First-principles data

Formula; Space group; Functional; Calculated energy band gap [eV]
KHgN3O6; R3; PBEsol; 1.20